- BiZr₂NaTe₂ (space group R3̄m): MACE-MPA-0 (machine-learned potential) shear modulus (VRH average) 16.38 GPa, E_VRH 43.21 GPa, elastic stiffness constant C11 55.07 GPa, elastic stiffness constant C12 27.73 GPa, elastic stiffness constant C13 33.30 GPa, elastic stiffness constant C33 60.60 GPa
- HfSc₂O₂ (space group Immm): MACE-MPA-0 (machine-learned potential) shear modulus (VRH average) 81.85 GPa, E_VRH 209.5 GPa, Poisson's ratio (Voigt–Reuss–Hill average) 0.280, vL (polycrystal) 6.073 km s⁻¹, transverse elastic wave velocity in the polycrystal 3.359 km s⁻¹, θD^el 465.1 K
- AlAgCsF₆ (space group C2): SevenNet-l3i5 (machine-learned potential) (remark: doubtful) shear modulus (VRH average) 10.65 GPa, E_VRH 28.68 GPa, Poisson's ratio (Voigt–Reuss–Hill average) 0.347, vL (polycrystal) 3.534 km s⁻¹, transverse elastic wave velocity in the polycrystal 1.712 km s⁻¹, θD^el 213.2 K
- Nb₃AsP₂ (space group Fdd2): GAM shear modulus (VRH average) 113.2 GPa, E_VRH 282.0 GPa, Poisson's ratio (Voigt–Reuss–Hill average) 0.245, vL (polycrystal) 6.733 km s⁻¹, transverse elastic wave velocity in the polycrystal 3.913 km s⁻¹, θD^el 517.8 K